BaBi3K2O9 (P-3m1, trigonal) was studied in r²SCAN+rVV10, where its majority-minus-minority spin polarisation of the current equals 0.00 %, its rms Fermi velocity equals 11.46 10⁵ m/s, its smallest principal plasma frequency equals 3.08 eV, its resistivity–mean free path product equals 48.8 10⁻¹⁶ Ω m², its ρλ along the best axis equals 44.8 10⁻¹⁶ Ω m² and its ρλ along the worst axis equals 59.3 10⁻¹⁶ Ω m².
ordered Hf0.25Zr0.75C (Pm-3m, cubic) was studied in r2SCAN, where its majority-minus-minority spin polarisation of the current equals 0.00 %, its smallest principal plasma frequency equals 2.91 eV, its largest principal plasma frequency equals 2.91 eV, its resistivity–mean free path product equals 36.7 10⁻¹⁶ Ω m², its ρλ along the best axis equals 36.7 10⁻¹⁶ Ω m² and its ρλ along the worst axis equals 36.7 10⁻¹⁶ Ω m².
SSc2Zn (Cmcm, orthorhombic) was studied in r2SCAN, where its majority-minus-minority spin polarisation of the current equals 0.00 %, its smallest principal plasma frequency equals 2.71 eV, its largest principal plasma frequency equals 3.77 eV, its resistivity–mean free path product equals 17.4 10⁻¹⁶ Ω m², its ρλ along the best axis equals 14.4 10⁻¹⁶ Ω m² and its ρλ along the worst axis equals 23.8 10⁻¹⁶ Ω m².
Within r2SCAN, W5Si3-type Cr5Si3 is found to have a majority-minus-minority spin polarisation of the current of 0.00 %, a smallest principal plasma frequency of 1.03 eV, a largest principal plasma frequency of 1.90 eV, a resistivity–mean free path product of 35.7 10⁻¹⁶ Ω m², a ρλ along the best axis of 20.8 10⁻¹⁶ Ω m² and a ρλ along the worst axis of 55.5 10⁻¹⁶ Ω m².
Y3InC (Pm-3m) was studied in r2SCAN, where its majority-minus-minority spin polarisation of the current equals 0.00 %, its smallest principal plasma frequency equals 0.72 eV, its largest principal plasma frequency equals 0.72 eV, its resistivity–mean free path product equals 272.2 10⁻¹⁶ Ω m², its ρλ along the best axis equals 272.2 10⁻¹⁶ Ω m² and its ρλ along the worst axis equals 272.2 10⁻¹⁶ Ω m².
Within r2SCAN, Sr4CaGe3 (I4/mcm) is found to have a majority-minus-minority spin polarisation of the current of 0.00 %, a smallest principal plasma frequency of 0.46 eV, a largest principal plasma frequency of 0.46 eV, a resistivity–mean free path product of 702.9 10⁻¹⁶ Ω m², a ρλ along the best axis of 680.0 10⁻¹⁶ Ω m² and a ρλ along the worst axis of 715.0 10⁻¹⁶ Ω m².
Within r2SCAN, AlHoPt (Pnma, orthorhombic) is found to have a majority-minus-minority spin polarisation of the current of 0.00 %, a smallest principal plasma frequency of 2.88 eV, a largest principal plasma frequency of 3.97 eV, a resistivity–mean free path product of 19.8 10⁻¹⁶ Ω m², a ρλ along the best axis of 16.8 10⁻¹⁶ Ω m² and a ρλ along the worst axis of 26.4 10⁻¹⁶ Ω m².
Within r2SCAN, Ti3Ag2 (I4/mmm) is found to have a majority-minus-minority spin polarisation of the current of -14 %, a smallest principal plasma frequency of 1.90 eV, a largest principal plasma frequency of 2.47 eV, a resistivity–mean free path product of 22.6 10⁻¹⁶ Ω m², a ρλ along the best axis of 20.0 10⁻¹⁶ Ω m² and a ρλ along the worst axis of 30.7 10⁻¹⁶ Ω m².
Within r2SCAN, MoPt (Pmma) is found to have a majority-minus-minority spin polarisation of the current of 0.00 %, a smallest principal plasma frequency of 3.56 eV, a largest principal plasma frequency of 6.31 eV, a resistivity–mean free path product of 9.9 10⁻¹⁶ Ω m², a ρλ along the best axis of 7.4 10⁻¹⁶ Ω m² and a ρλ along the worst axis of 18.7 10⁻¹⁶ Ω m².
Within r2SCAN, Ti2W2C3 (C2/m) is found to have a majority-minus-minority spin polarisation of the current of 0.00 %, a smallest principal plasma frequency of 3.31 eV, a largest principal plasma frequency of 4.53 eV, a resistivity–mean free path product of 14.8 10⁻¹⁶ Ω m², a ρλ along the best axis of 12.5 10⁻¹⁶ Ω m² and a ρλ along the worst axis of 21.2 10⁻¹⁶ Ω m².
Within r2SCAN, AlAu2Ca (Pnma, orthorhombic) is found to have a majority-minus-minority spin polarisation of the current of 0.00 %, a smallest principal plasma frequency of 2.91 eV, a largest principal plasma frequency of 4.87 eV, a resistivity–mean free path product of 21.8 10⁻¹⁶ Ω m², a ρλ along the best axis of 14.5 10⁻¹⁶ Ω m² and a ρλ along the worst axis of 33.7 10⁻¹⁶ Ω m².
TeZr3 (I-4, tetragonal) was studied in r2SCAN, where its majority-minus-minority spin polarisation of the current equals 0.00 %, its smallest principal plasma frequency equals 1.20 eV, its largest principal plasma frequency equals 1.43 eV, its resistivity–mean free path product equals 44.4 10⁻¹⁶ Ω m², its ρλ along the best axis equals 40.8 10⁻¹⁶ Ω m² and its ρλ along the worst axis equals 53.6 10⁻¹⁶ Ω m².
Ti4NbIn3 (I4/mmm) was studied in r2SCAN, where its majority-minus-minority spin polarisation of the current equals 0.00 %, its smallest principal plasma frequency equals 1.48 eV, its largest principal plasma frequency equals 2.15 eV, its resistivity–mean free path product equals 31.3 10⁻¹⁶ Ω m², its ρλ along the best axis equals 26.1 10⁻¹⁶ Ω m² and its ρλ along the worst axis equals 51.8 10⁻¹⁶ Ω m².
Within r²SCAN+D4, 1T-HfTe2 (P-3m1) is found to have a majority-minus-minority spin polarisation of the current of 0.00 %, an rms Fermi velocity of 3.23 10⁵ m/s, an unscreened plasma frequency along a of 1.08 eV, a plasma frequency along the b axis of 1.08 eV, a c-axis plasma frequency of 0.38 eV and a smallest principal plasma frequency of 0.38 eV.
Within r2SCAN, In3Li6Tl (P2_1/m, monoclinic) is found to have a majority-minus-minority spin polarisation of the current of 0.00 %, a smallest principal plasma frequency of 4.10 eV, a largest principal plasma frequency of 5.18 eV, a resistivity–mean free path product of 18.9 10⁻¹⁶ Ω m², a ρλ along the best axis of 15.1 10⁻¹⁶ Ω m² and a ρλ along the worst axis of 23.4 10⁻¹⁶ Ω m².
Cu4Au3Al (Immm) was studied in r2SCAN, where its majority-minus-minority spin polarisation of the current equals 0.00 %, its smallest principal plasma frequency equals 5.53 eV, its largest principal plasma frequency equals 7.06 eV, its resistivity–mean free path product equals 12.1 10⁻¹⁶ Ω m², its ρλ along the best axis equals 10.3 10⁻¹⁶ Ω m² and its ρλ along the worst axis equals 16.0 10⁻¹⁶ Ω m².